First-principles data

| compound | system | functional | nearest-neighbour C_ads–Mo_surf distance [angstrom] | nearest-neighbour H_ads–Mo_surf distance [angstrom] | nearest-neighbour O_ads–Mo_surf distance [angstrom] | C-H bond length of the adsorbed species [angstrom] | C-O bond length of the adsorbed species [angstrom] | O-H bond length of the adsorbed species [angstrom] |
|---|---|---|---|---|---|---|---|---|
| CHOH adsorbed on Mo(110) precovered with 2.9 (CH3)3CN per nm² | 1.75 nm² cell | rev-vdW-DF2 | 2.14 | 2.10 | 2.42 | 1.14 | 1.46 | 0.98 |